First-principles data

SrCoSi6 (space group P4/mmm); PBEsol+SOC; density of states N(E) averaged over approximately EF ± 0.2 eV 0.276 states/eV per atom
yttrium oxide Y3O (space group #182); PBEsol; density of states N(E) averaged over approximately EF ± 0.2 eV 1.258 states/eV per atom
Zr2Nb2VN5 (space group P3m1), on the lattice of Ta2Nb2VN5; WC; density of states N(E) averaged over approximately EF ± 0.2 eV 0.341 states/eV per atom
Zr2CN (space group #194); r²SCAN; density of states N(E) averaged over approximately EF ± 0.2 eV 0.342 states/eV per atom
Ba2N2I (space group C2/c), on the lattice of Ba2N2Br; HSE06; density of states N(E) averaged over approximately EF ± 0.2 eV 0.162 states/eV per atom
AlB2 (space group P6/mmm), +1% uniaxial strain along [0001]; r²SCAN; density of states N(E) averaged over approximately EF ± 0.2 eV 0.118 states/eV per atom; E_strain 1.196 meV/atom; uniaxial stress σ (positive in tension) 3.857 GPa
Nb-Pt-Ag compound NbPtAg4 (space group #216), on the lattice of NbPtCu4; r2SCAN-L; density of states N(E) averaged over approximately EF ± 0.2 eV 0.583 states/eV per atom
CaRu2BGe2 (space group #123); PBEsol; density of states N(E) averaged over approximately EF ± 0.2 eV 0.361 states/eV per atom; Voigt–Reuss–Hill shear modulus 85.96 GPa; aggregate Young's modulus Y (VRH) 216.1 GPa; elastic stiffness c11 352.9 GPa; elastic stiffness c12 92.56 GPa; elastic stiffness c13 56.10 GPa